DFT results

Formula; Case; Functional; Remark; σ_m at 100 eV [Å²]; σ_m at 300 eV [Å²]; σ_m at 1000 eV [Å²]; σ_m at 3000 eV [Å²]
single gas-phase pair of neutral Li and Ba atoms; CM-frame energies, classical scattering off the repulsive wall of the lowest electronic state found; scalar-relativistic Hartree-Fock; not checked against measurements; 2.59; 1.30; 0.536; 0.210
single gas-phase pair of neutral Zr and I atoms; CM-frame energies, classical scattering off the repulsive wall of the lowest electronic state found; scalar-relativistic ωB97M-V; not checked against measurements; 5.82; 3.56; 1.91; 1.02
single gas-phase pair of neutral Ar and Br atoms; CM-frame energies, classical scattering off the repulsive wall of the lowest electronic state found; scalar-relativistic PBE0; not checked against measurements; 4.08; 2.39; 1.14; 0.550
single gas-phase pair of neutral Pt and Au atoms; CM-frame energies, classical scattering off the repulsive wall of the lowest electronic state found; scalar-relativistic r2SCAN; not checked against measurements; 5.76; 3.86; 2.31; 1.35